DFT results

r2SCAN meta-GGA gives a neutral iridium vacancy (V_Ir) in IrTa₇ (Pm3̄) (32-atom supercell) a density of states within about 0.4 eV of the Fermi level of 0.892 states/eV per atom.
r2SCAN meta-GGA gives a neutral platinum vacancy (V_Pt) (site 1 of 4) in AlPt₉Nb₂ (P4/mmm) (24-atom supercell) a density of states within about 0.4 eV of the Fermi level of 0.607 states/eV per atom.
HSE06 hybrid DFT predicts that RuCoYGe₂ (I4̄m2) has a density of states within about 0.4 eV of the Fermi level of 0.300 states/eV per atom.
r2SCAN meta-GGA gives PtRh₂MgB (P4/mmm) a density of states within about 0.4 eV of the Fermi level of 0.599 states/eV per atom.
HSE06 hybrid DFT gives copper on the zinc site (Cu_Zn) in SnZn₂La₅ (I4/mcm) (1/8 substitution) a density of states within about 0.4 eV of the Fermi level of 0.904 states/eV per atom.
HSE12s gives a neutral selenium vacancy (V_Se) (site 5 of 5) in TaHf₂SSe₅ (P3m1) (36-atom supercell) a density of states within about 0.4 eV of the Fermi level of 0.294 states/eV per atom.
HSEsol gives Mn substituting for Rh in RhPd7 (Fm-3m) (1 in 4) a density of states within about 0.4 eV of the Fermi level of 0.583 states/eV per atom, a spin polarisation near the Fermi level of -72.27 %, a net spin moment of the cell of 12.22 μB and a largest spin moment on one atom of 4.508 μB.
rVV10 predicts that copper on the silver site (Cu_Ag) in AgS₂ (Fmmm) (1/10 substitution) has a density of states within about 0.4 eV of the Fermi level of 0.197 states/eV per atom.
r2SCAN meta-GGA predicts that Sb substituting for Hf (site 1 of 2) in Hf2TiVO8 (Pmmm) (1 in 6) has a density of states within about 0.4 eV of the Fermi level of 0.164 states/eV per atom, a spin polarisation near the Fermi level of 86.50 %, a net spin moment of the cell of 4 μB and a largest spin moment on one atom of 1.191 μB.
HSE12 gives Mo₂TaTi (P4/mmm) a density of states within about 0.4 eV of the Fermi level of 0.988 states/eV per atom.
r2SCAN meta-GGA gives tungsten on the zirconium site (W_Zr) in cubic Laves phase Co₂Zr (1/8 substitution) a density of states within about 0.4 eV of the Fermi level of 1.262 states/eV per atom.
r2SCAN+SOC gives Ga₃CuIr₄ (Fmmm) a density of states within about 0.4 eV of the Fermi level of 0.371 states/eV per atom.
MGGAC gives Al₅Ni₂Pt₂Ru (P4mm) a density of states within about 0.4 eV of the Fermi level of 0.361 states/eV per atom.
r2SCAN meta-GGA predicts that hafnium on the titanium site (Hf_Ti) (6-fold site) in Cu₂Ti₄O (Fd3̄m) (1/16 substitution) has a density of states within about 0.4 eV of the Fermi level of 0.614 states/eV per atom, a spin polarisation near the Fermi level of -19.85 %, a net spin moment of the cell of 8.797 μB and a largest spin moment on one atom of 0.428 μB.
DFT (PBEsol) predicts that aluminum on the silicon site (Al_Si) (site 2 of 2) in CaSi₃ (I4/mmm) (1/48 substitution) has a density of states within about 0.4 eV of the Fermi level of 0.352 states/eV per atom.
DFT (PBEsol) predicts that vanadium on the titanium site in Zn₃Ti₃N (Fd3̄m) (1/12 substitution) has a density of states within about 0.4 eV of the Fermi level of 0.691 states/eV per atom.